First-principles data

formula	space group	method	result
Ba3La3YO9	R3	DFT-HSE06	density ρ 5.802 g/cc; mean nearest-neighbour distance 2.377 Å; cell parameter a 6.266 Å; c 26.81 Å; average distance between Y and its 6 nearest neighbours 2.319 Å; average distance between La and its 6 nearest neighbours 2.437 Å
Rh12TiAl3	Fmm2	DFT-r2SCAN	density ρ 10.24 g/cc; mean nearest-neighbour distance 2.662 Å; cell parameter a 8.749 Å; unit-cell parameter b 10.90 Å; c 9.275 Å; average distance between Al and its 12 nearest neighbours 2.693 Å